First-principles data

1. H/Si(110), band of the Ge-H stretch of GeH bonded to three Si (one mode per cell) at the reacting site before the step H* + H* → H2(g) (at two bonded surface atoms (Si-H and Ge-H)), 1.3 nm² cell: rev-vdW-DF2 mean length of the stretching bonds 1.555 Å
2. hydroxylated (101) face of α-cristobalite SiO$_{2}$ with 4.9 OH nm⁻² present as single silanols, band of the Si-O stretch of OH bonded to Si (mixed with the motion of the slab's own bonds; the lower in wavenumber of 2 such; one mode per cell) at the reacting site before the step O-Hf(C5H5)(NMe2)2* → O-HfH(C5H5)(NMe2)* + MeN=CH2 (earlier: HfCp(NMe2)3 binds at O-H and loses NMe2 as HNMe2), 1.6 nm² cell: r2SCAN+rVV10 mean length of the stretching bonds 1.634 Å, Cartesian force constant between the bond's two atoms (along the bond) 25.1 eV/Å², share of the named motion in the band 75 %